Simulation summary

With DFT (r2SCAN), we obtain for a crystalline AuW/a-HfO2 stack, with 2 interfacial O atoms per nm² (remark: a learned potential made the glass) a separated-electrode WF of 5.566 eV and a work per unit area to separate the interface without relaxation of 3.094 J m-2. Calculations on the CdSe0.75Te0.25/AlSb interface, strained to CdSe0.75Te0.25 (110) with HSE06 + SOC yield a band offset VBM(CdSe0.75Te0.25) − VBM(AlSb) of -0.887 eV, a calculated energy gap of CdSe0.75Te0.25 of 1.184 eV and a calculated energy gap of AlSb of 1.505 eV.